DFT results

According to r²SCAN+rVV10, the reaction SiH2Cl* → SiHCl* + H* (decomposition of an adsorbed fragment; the group's H moves to a surface Si atom that is three or more bonds from its site, and its Si atom bonds to a surface Si atom that is two bonds from its site) at the two atoms of one dimer (Si-SiH2Cl and Ge-Cl) on Si(001) 2×1 surface without co-adsorbates (surface cell area 2.36 nm²) (remark: a bare dimer is flat rather than buckled in some state) has a zero-point energy correction to the reaction energy of 0.01 eV. At the r²SCAN+rVV10 level, the reaction Cl* + H* → HCl(g) (recombinative desorption) at two neighbouring atoms of a step's edge (Si-Cl and Si-H) on otherwise H-covered 4H-SiC(000-1) with bilayer steps (2.62 nm² cell) shows a ZPE(separated products) − ZPE(initial state) of -0.11 eV. According to r²SCAN+rVV10, the reaction Mg(C5H5)2(g) + NH2* → NH(MgC5H5)* + C5H6(g) (exchange with a surface group; the two bonds swap partners) at a surface Ga atom on otherwise clean Al0.25Ga0.75N(10-10) (a neighbouring N bears H, 1.29 nm² cell) (remark: one random arrangement of the alloy) has a difference in zero-point energy between the separated products and the separated reactants (products minus reactants) of -0.03 eV. According to r²SCAN+rVV10, the reaction Si-O + H2O → Si-OH + H-O of one molecule with one Si-O bond in Al₂SiO₅ glass (for a representative 1.66 Å bond between the Si under attack (bound to 4 O) and the leaving-group O (bound to 1 Si and 2 Al, at 106° and 116° to the bond)) (remark: a learned potential made the glass; other bonds change too; the attacked bond doesn't fully break) has a ZPE correction to ΔE_rxn (relative to the separated gas molecule and glass) of 0.14 eV. According to r²SCAN+rVV10, the ligand transfer F* + GeCl4 → Cl* + GeFCl3, which hands Cl to a top Hf atom (originally bonded to 5 F and 3 O) on fluorinated m-HfO₂(-111) with 18.3 F/nm² (surface unit cell of 1.31 nm²) (remark: other bonds change too; the product has a lower form; the starting site has a lower form; the surface is metastable, as it has a lower form) has a reaction ZPE change, ΔZPE_rxn (separated products minus separated reactants) of 0.00 eV. According to r²SCAN+rVV10, the reaction GaCl3(g) → GaCl2* + Cl* (dissociative adsorption) at two neighbouring top atoms (bare Si and bare Si) on otherwise hydrogen-terminated Si(111) surface (surface cell area 1.15 nm²) has a zero-point energy correction to the reaction energy from the separated reactants to the product of 0.03 eV. At the r²SCAN+rVV10 level, the reaction Si-N + HBr → Si-Br + H-N of one molecule with one Si-N bond in amorphous Si2N2O (at one 1.78 Å bond picked as typical, with the attacked Si bonded to 1 O and 3 N, and the leaving N to 3 Si at angles of 123° and 123° to the bond) (remark: a learned potential made the glass; the molecule splits at another bond first; the attacked bond doesn't fully break) shows a ZPE correction to ΔE_rxn (relative to the separated gas molecule and glass) of 0.18 eV. At the r²SCAN+rVV10 level, the reaction H(g) + H* → H2(g) (abstraction by a radical) at a surface Ge atom on hydrogen-covered germanium (110) surface (surface cell area 1.36 nm²) shows a difference in zero-point energy between the separated products and the separated reactants (products minus reactants) of 0.07 eV.